DFT results

An O atom (bonded to 1 In and 2 Ga at 1.86 to 2.07 Å) in amorphous InGaZnO₄ cooled from the melt at 270 K/ps (melt-quench model no. 8, without defects) was studied in LAK on r²SCAN geometries (remark: such values missed their lab check; a learned potential made the glass), where its quadrupole coupling C_Q of ¹⁷O equals 5.17 MHz.